Computed values

| Crystal | Symmetry | Case | Functional | Remark | Result |
|---|---|---|---|---|---|
| InNiO3 | R3c | (11-20) surface, 10.4 Å film | PBEsol | - | E_vac − E_F 5.76 eV |
| SrCaB4C4 | I422 | - | HSE06 | - | calculated bandgap 0.96 eV |
| 4H-SnS₂ | P6₃mc | Ag-for-Sn substitution (Ag_Sn), 1-in-8 replacement | rVV10 | - | substitution energy E_sub 2.45 eV |
| ScPdGa | P-6m2 | (11-20) surface, 6.5 Å film | r2SCAN+SOC | doubtful: it includes the strain energy of another functional's geometry | surface energy per unit area 1.67 J/m² |